DFT results

Formula; Case; Theory; Remark; log10 of the first-order pre-exponential factor for reaction of the adsorbed species in s⁻¹ at 400 °C; log10 of the first-order rate constant for reaction of the adsorbed species, in s⁻¹, at 400 °C
clean (110) surface of molybdenum; "reaction [C4H9S]* + MoOCl4 → Cl* + [C4H9S]MoOCl3* at a full inhibitor layer of butanethiol (bound by BuSH → C4H9S* + ½ H2; 5.9 per nm²), 1.54 nm² cell, gas at 10 Pa"; transition-state theory on r2SCAN+rVV10; "not checked against measurements; each molecule is taken to wait as the bound ion; from a constrained structure, not a true saddle; the adsorbed precursor is ionized, so this holds only at about one per cell; the top may be a constrained point on the way into the layer; with estimated vibrations"; 12.2; -3.7